DFT results

At the r2SCAN level, an O atom (bonded to 4 In; 2.81 Å from the defect) at an O vacancy holding one H (charge +1; as H on metal; the missing O was bonded to 4 In; nearest metals In at 2.2 Å, In at 2.2 Å, In at 2.4 Å, In at 2.6 Å and In at 3.6 Å) in amorphous form of In₂O₃ (remark: not checked against measurements; a learned potential made the glass; includes a lasting rearrangement of the glass; without the cell's charged background, about 0.2 eV higher per unit of positive charge; with the core hole its sign may differ) shows an O 1s binding energy shift in the initial-state approximation, relative to the O mean in the pristine film of 0.67 eV and an O 1s BE shift (initial state only, same atom, defective minus pristine) of 0.17 eV.
According to r2SCAN, an O atom (bonded to 1 In and 2 Ga; to 2 In and 1 Ga without the defect; 3.05 Å from the defect) at interstitial H (charge -1; as H on metal; nearest metals In at 1.8 Å, Zn at 2.1 Å, In at 2.8 Å, Ga at 3.1 Å and Zn at 3.3 Å) in amorphous InGaZnO4 (cooled at 270 K/ps) (remark: not checked against measurements; a learned potential made the glass; usually not the lowest form at this charge; includes a lasting rearrangement of the glass; without the cell's charged background, about 0.2 eV higher per unit of positive charge; with the core hole its sign may differ) has an O 1s binding energy shift in the initial-state approximation, relative to the O mean in the pristine film of 0.15 eV and an O 1s BE shift (initial state only, same atom, defective minus pristine) of 0.20 eV.